Computed values

According to DFT-r2SCAN, BaFeAsO (space group P4/nmm) has an electronic density of states at the Fermi level N(E$_F$) of 0.69 per eV per atom.
According to DFT-r2SCAN, ZrCo3 (space group R-3m) has an electronic density of states at the Fermi level N(E$_F$) of 1.05 per eV per atom.
According to DFT-r2SCAN, MgAu5As (space group P4/mmm) has an electronic density of states at the Fermi level N(E$_F$) of 0.32 per eV per atom.
According to DFT-r2SCAN, Hf$_3$NiRh$_2$InAl$_2$ (space group Amm2) has an electronic density of states at the Fermi level N(E$_F$) of 0.47 per eV per atom.